Computed values

Mn₂OF₂ in C2/c by r²SCAN+U → net magnetization 0.00 μB/atom
EuAmZrVO₆ in Cm by r²SCAN+U → net magnetization 1.50 μB/atom
Cs₃Np₂OCl₁₀ in I4/mmm by r²SCAN+rVV10 → net magnetization 0.00 μB/atom
KAg₂ZrF₈ in P1̄ by r2SCAN meta-GGA → net magnetization 0.00 μB/atom
Ni₃Ir in I4/mmm by r2SCAN meta-GGA → net magnetization 0.76 μB/atom
Ce₄ThN₅ in I4/m by r2SCAN meta-GGA → net magnetization 0.31 μB/atom
Cs₂LiCr(CN)₆ in Fm3̄m by r2SCAN meta-GGA → net magnetization 0.00 μB/atom
CsNiI₃ in P6₃/mmc by r²SCAN+U+rVV10 → net magnetization 0.00 μB/atom
NiRh₃Se₈ in C2/m by r²SCAN+rVV10 → net magnetization 0.00 μB/atom
VBrCl2 in P-1 by r²SCAN+U+rVV10 → net magnetization 0.00 μB/atom
Sc12HfIn3 in P4/mmm by r2SCAN meta-GGA → net magnetization 0.35 μB/atom
Sc4FePt in C2/c by r2SCAN meta-GGA → net magnetization 0.00 μB/atom
SrEu₂AsCl₃ in P4/mmm by r²SCAN+rVV10 → net magnetization 2.00 μB/atom
CrFe₂C in Pnma by r2SCAN meta-GGA → net magnetization 0.50 μB/atom
Pu₂Rh₃As in R3̄m by r2SCAN meta-GGA → net magnetization 0.00 μB/atom
La2MnPt7P3 in I-4m2 by r2SCAN meta-GGA → net magnetization 0.00 μB/atom
ThV2Si2C in P4/mmm by r2SCAN meta-GGA → net magnetization 0.00 μB/atom
MnPd₈As₂ in Cm by r2SCAN meta-GGA → net magnetization 0.00 μB/atom
Y₄RuAl in C2/c by r2SCAN meta-GGA → net magnetization 0.06 μB/atom
CaRuF₅ in P2₁/c by r2SCAN meta-GGA → net magnetization 0.00 μB/atom
C₄H₄BrCuO₄PS in P2₁/c by r²SCAN+rVV10 → net magnetization 0.00 μB/atom
CsFeP2S7 in C2 by r²SCAN+rVV10 → net magnetization 0.00 μB/atom
NaPdTeO₆ in P3̄1c by r2SCAN meta-GGA → net magnetization 0.11 μB/atom
Fe₄Ru₈GaSi₃ in R3̄m by r2SCAN meta-GGA → net magnetization 0.97 μB/atom